Ta3W4Mo2 (No. 164), neutral missing molybdenum atom, 36-atom supercell | r2SCAN+rVV10+SOC | density of electronic states g(E) within roughly 0.4 eV on either side of the Fermi level 0.599 states/eV per atom
Ga2Al3N4P (R3m), As substituting for N (site 3 of 4), 1 in 12 | DFT (r2SCAN) | density of electronic states g(E) within roughly 0.4 eV on either side of the Fermi level 0.051 states/eV per atom
In6Ga (No. 12), neutral missing gallium atom, 28-atom supercell | DFT (PBEsol) | density of electronic states g(E) within roughly 0.4 eV on either side of the Fermi level 0.486 states/eV per atom
Fe7GaN2 (No. 225) | DFT (PBEsol) | density of electronic states g(E) within roughly 0.4 eV on either side of the Fermi level 1.119 states/eV per atom | spin polarization near the Fermi level -13.88 % | maximum atom-resolved spin moment 3.001 Bohr magnetons
CaCuBi (No. 186), tin replacing bismuth, site fraction 1/8 | DFT (r2SCAN) (remark: doubtful: it relaxed to a cell whose proportions differ from the given one's by over 8%) | density of electronic states g(E) within roughly 0.4 eV on either side of the Fermi level 0.186 states/eV per atom
Y3PtAl3Ge2 (P-62m), neutral Pt interstitial, 27-atom cell | DFT (PBEsol) | density of electronic states g(E) within roughly 0.4 eV on either side of the Fermi level 0.382 states/eV per atom
Ta2NbWSi8 (P2/m) | DFT (r2SCAN) | density of electronic states g(E) within roughly 0.4 eV on either side of the Fermi level 0.226 states/eV per atom
Mg8Pt2Bi3 (No. 65), neutral magnesium-on-platinum antisite defect, 26-atom supercell | DFT (PBEsol) | density of electronic states g(E) within roughly 0.4 eV on either side of the Fermi level 0.352 states/eV per atom
TaSn4Se10 (No. 164), antimony replacing tin (site 2 of 2), site fraction 1/12 | rVV10 | density of electronic states g(E) within roughly 0.4 eV on either side of the Fermi level 0.283 states/eV per atom
MgTiGa2 (No. 123) | MS-B86bl | density of electronic states g(E) within roughly 0.4 eV on either side of the Fermi level 0.412 states/eV per atom
Rh2PtNiAl4 (No. 166), neutral platinum-on-aluminum antisite defect (next to 6 Al, 1 Ni, 3 Pt and 4 Rh), 32-atom supercell | DFT (PBEsol) | density of electronic states g(E) within roughly 0.4 eV on either side of the Fermi level 0.495 states/eV per atom
Mg3Pd12Ga (No. 123) | DFT (r2SCAN) | density of electronic states g(E) within roughly 0.4 eV on either side of the Fermi level 0.784 states/eV per atom